DFT results

orthorhombic P2W, +1% biaxial strain in the (001) plane | hybrid DFT (HSE06) | electronic density of states near the Fermi level (within about 0.2 eV): 0.148 states/eV per atom | energy difference ΔE with respect to the unstrained lattice: 3.995 meV/atom | mean in-plane stress σ∥ (positive = tensile): 4.365 GPa
VZn3Ga3 (space group R-3m) | HSEsol | electronic density of states near the Fermi level (within about 0.2 eV): 0.223 states/eV per atom
InSbTe4 (space group C2/m) | DFT (PBEsol) | electronic density of states near the Fermi level (within about 0.2 eV): 0.579 states/eV per atom
Cd3SeSn2Te4 (space group No. 107), on the lattice of Pb3Sn2SeTe4 | DFT (r2SCAN) (remark: doubtful: a control may not isolate what it is meant to, or may not be quite as described) | electronic density of states near the Fermi level (within about 0.2 eV): 0.155 states/eV per atom
Ag4SbSn (space group No. 123), +0.5% biaxial strain in the (110) plane | DFT (PBEsol) | electronic density of states near the Fermi level (within about 0.2 eV): 0.319 states/eV per atom | energy difference ΔE with respect to the unstrained lattice: 0.350 meV/atom | mean in-plane stress σ∥ (positive = tensile): 0.657 GPa
BNi2 (space group No. 140) | HSE03 | electronic density of states near the Fermi level (within about 0.2 eV): 0.409 states/eV per atom
Fe2RhTa (space group No. 139) | DFT (LDA) | electronic density of states near the Fermi level (within about 0.2 eV): 1.294 states/eV per atom | average Fermi velocity: 2.442 10⁵ m/s | spin polarization near the Fermi level: -24.11 % | largest atomic spin magnetic moment: 1.894 Bohr magnetons
MoNbSi6Ti (space group No. 3) | r²SCAN+SOC | electronic density of states near the Fermi level (within about 0.2 eV): 0.308 states/eV per atom
AlCu2Sn3 (space group No. 42), -2.4% uniaxial strain along [010] | BEEF-vdW | electronic density of states near the Fermi level (within about 0.2 eV): 0.392 states/eV per atom | energy difference ΔE with respect to the unstrained lattice: 2.537 meV/atom | axial stress under uniaxial loading (tensile positive): -1.609 GPa
Ti2VSi2Ge (space group Cmmm) | DFT (r2SCAN) | electronic density of states near the Fermi level (within about 0.2 eV): 0.559 states/eV per atom | polarization-averaged intraband plasma energy: 4.366 eV | ρ0λ averaged over transport directions: 11.79 10⁻¹⁶ Ω m²
antiperovskite AlCLu3 (space group No. 221) | SCAN+rVV10 | electronic density of states near the Fermi level (within about 0.2 eV): 0.131 states/eV per atom
CdO6PtSn2 (space group No. 65) | optB88-vdW | electronic density of states near the Fermi level (within about 0.2 eV): 0.079 states/eV per atom
Pt2Se4Te2Zr (space group No. 156) | optB88-vdW | electronic density of states near the Fermi level (within about 0.2 eV): 0.218 states/eV per atom
AuPt5 (space group No. 123), +2.4% biaxial strain in the (001) plane | DFT (PBEsol) | electronic density of states near the Fermi level (within about 0.2 eV): 1.439 states/eV per atom | mean in-plane stress σ∥ (positive = tensile): 3.256 GPa
La3OY (space group No. 221), at 1 GPa | DFT (PBEsol) | electronic density of states near the Fermi level (within about 0.2 eV): 0.831 states/eV per atom
PPdSr (space group No. 109), -1% uniaxial strain along [100] | HSE12 | electronic density of states near the Fermi level (within about 0.2 eV): 0.313 states/eV per atom | energy difference ΔE with respect to the unstrained lattice: 0.677 meV/atom | axial stress under uniaxial loading (tensile positive): -0.937 GPa
CuNiSn (space group No. 139) | DFT (PBEsol) | electronic density of states near the Fermi level (within about 0.2 eV): 0.416 states/eV per atom
CoV (space group No. 221) | DFT (PBEsol) | electronic density of states near the Fermi level (within about 0.2 eV): 1.087 states/eV per atom | average Fermi velocity: 2.610 10⁵ m/s | spin polarization near the Fermi level: 66.07 % | largest atomic spin magnetic moment: 1.179 Bohr magnetons
Au3Hf2Rh (space group No. 99), -1% uniaxial strain along [110] | hybrid DFT (HSE06) | electronic density of states near the Fermi level (within about 0.2 eV): 0.350 states/eV per atom | energy difference ΔE with respect to the unstrained lattice: 1.494 meV/atom | axial stress under uniaxial loading (tensile positive): -2.729 GPa
Te2Zr (space group No. 166) | TPSS | electronic density of states near the Fermi level (within about 0.2 eV): 0.280 states/eV per atom | average Fermi velocity: 4.550 10⁵ m/s
AuCu3Li2 (space group No. 123), on the lattice of Pd2AuCu3 | WC | electronic density of states near the Fermi level (within about 0.2 eV): 0.315 states/eV per atom
CaRhSi (space group No. 129) | GAM | electronic density of states near the Fermi level (within about 0.2 eV): 0.526 states/eV per atom
BaPtGaSn2 (space group Imm2) | r²SCAN+SOC | electronic density of states near the Fermi level (within about 0.2 eV): 0.359 states/eV per atom
InMo3 (space group No. 65), on the lattice of Nb3In | HSEsol+SOC | electronic density of states near the Fermi level (within about 0.2 eV): 0.540 states/eV per atom | average Fermi velocity: 5.244 10⁵ m/s